DFT results

When Sr$_5$Se$_4$S (I4/mmm, #139) is calculated with r2SCAN+rVV10, the elastic constant C$_{11}$ is 87.9 GPa, the elastic constant C$_{12}$ is 40.5 GPa, the elastic constant C$_{13}$ is 15.4 GPa, the elastic constant C$_{33}$ is 114 GPa, the elastic constant C$_{44}$ is 23.7 GPa and the elastic constant C$_{66}$ is 48.9 GPa.
We ran DFT (r2SCAN) on La$_3$PdGa$_5$O$_{14}$ (P321, #150) and found that its 5d-projected electron count per La site in the occupied bands is 1.0, its mean energy of the filled lanthanum 5d states measured from the valence band edge is -2.69 eV, its 4f-projected electron count per La site in the occupied bands is 0.2, its mean energy of the filled lanthanum 4f states measured from the valence band edge is -1.89 eV, its 4d-projected electron count per Pd site in the occupied bands is 7.9 and its mean energy of the filled palladium 4d states measured from the valence band edge is -3.31 eV.